First-principles data

HfTaMo2 (Fm-3m) was studied in SevenNet-0 (machine-learned potential), where its bulk elastic modulus equals 191 GPa.
aluminium diboride (No. 191) was studied in GGA-PBEsol, where its bulk elastic modulus equals 190 GPa. When it is measured, the bulk modulus is 170 GPa.
Ga5AlAs4Sb2 (No. 25) was studied in MACE-MPA-0 (machine-learned potential), where its bulk elastic modulus equals 56 GPa.
Within PET-MAD-S 1.6 (machine-learned potential), ZrHfZn (No. 107) is found to have a bulk elastic modulus of 98 GPa.
Within HSE06, Pb4CGe3 (No. 156) is found to have a bulk elastic modulus of 22 GPa.
ZnGeSe3 (R-3) was studied in LDA (remark: doubtful: it relaxed to a cell whose proportions differ from the given one's by over 8%), where its bulk elastic modulus equals 44 GPa.
CsKRb2Li4Te4 (No. 107) was studied in optPBE-vdW, where its bulk elastic modulus equals 19 GPa.
Within GGA-PBEsol, ZrPd3 (No. 139) is found to have a bulk elastic modulus of 192 GPa.